According to AM05, Ge1 Sn1 (R-3m, No. 166) has a formation energy from the elements of 0.02 eV atom⁻¹.
According to DFT (PBE), As2 Zr1 (Pnma, No. 62) (remark: doubtful: it includes the strain energy of another functional's geometry) has a formation energy from the elements of -0.86 eV atom⁻¹.
According to DFT-LDA, Ge3 Si8 Sn1 (C2, No. 5) (remark: doubtful: it relaxed to a cell whose proportions differ from the given one's by over 8%) has a formation energy from the elements of 0.05 eV atom⁻¹.
At the DFT-LDA level, ZrGa2-type TiAl2 (remark: doubtful: it includes the strain energy of another functional's geometry) shows a formation energy from the elements of -0.45 eV atom⁻¹.
According to PET-OMAD-S (machine-learned potential), Li3 Nb1 S4 (P-43m, No. 215) has a formation energy from the elements of -1.12 eV atom⁻¹.
According to LAK, PdSeS (P213) (remark: doubtful: it includes the strain energy of another functional's geometry) has a formation energy from the elements of -0.21 eV atom⁻¹.
At the DFT (PBE) level, MgZnO2 (R3m) shows a formation energy from the elements of -2.04 eV atom⁻¹.
When Si3N4 (P31c) is measured, the formation enthalpy is -828.9 kJ/mol (α). At the DFT (PBE) level, α-Si3N4 (P31c, No. 159) (remark: doubtful: it includes the strain energy of another functional's geometry) shows a formation energy from the elements of -0.99 eV atom⁻¹.
According to DFT-LDA, Hf4 S1 Se4 Te3 (P3m1, No. 156) (remark: doubtful: it includes the strain energy of another functional's geometry) has a formation energy from the elements of -1.17 eV atom⁻¹.
According to DFT (PBEsol), In4As3Sb (P-43m) has a formation energy from the elements of -0.15 eV atom⁻¹.
According to PBE+D3(BJ), As4 Br3 P3 (Cm, No. 8) has a formation energy from the elements of -0.11 eV atom⁻¹.
According to revTPSS, Sn3Si5 (Pm) (remark: doubtful: it includes the strain energy of another functional's geometry) has a formation energy from the elements of 0.16 eV atom⁻¹.
At the DFT (PBEsol) level, As2 Ta1 (C2/m, No. 12) shows a formation energy from the elements of -0.52 eV atom⁻¹.
According to r2SCAN meta-GGA, F12 K4 Mg1 Ni3 (Im-3m, No. 229) (remark: not the ground state) has a formation energy from the elements of -2.88 eV atom⁻¹.
At the PET-MAD-S 1.6 (machine-learned potential) level, S1 Se7 Sn4 (R3m, No. 160) shows a formation energy from the elements of -0.43 eV atom⁻¹.
At the DFT (PBEsol) level, Bi3 S1 Se2 (P-3m1, No. 164) shows a formation energy from the elements of -0.20 eV atom⁻¹.
According to DFT (PBEsol), a 2D sheet of Al3 Ga1 Se2 Te2 has a formation energy from the elements of -0.42 eV atom⁻¹.
At the revPBE level, TiNiSi2 (Pmn21) (remark: doubtful: it includes the strain energy of another functional's geometry) shows a formation energy from the elements of -0.51 eV atom⁻¹.
At the DFT (PBEsol) level, Au1 Pt1 Sn8 (C222, No. 21) shows a formation energy from the elements of -0.23 eV atom⁻¹.
According to MACE-MPA-0 (machine-learned potential), GeSi5 (Pm) has a formation energy from the elements of 0.01 eV atom⁻¹.
At the rev-vdW-DF2 level, Hf3 S8 Ti1 (P-3m1, No. 164) shows a formation energy from the elements of -1.74 eV atom⁻¹.
According to DFT (PBE), Hf4ZrC2N3 (Imm2) has a formation energy from the elements of -1.50 eV atom⁻¹.
According to PBEsol+D3(BJ), normal spinel Mg2SnO4 (remark: doubtful: it includes the strain energy of another functional's geometry) has a formation energy from the elements of -2.38 eV atom⁻¹.
At the DFT-LDA level, Br2 Cl6 Li6 V1 (Fm-3m, No. 225) shows a formation energy from the elements of -1.80 eV atom⁻¹.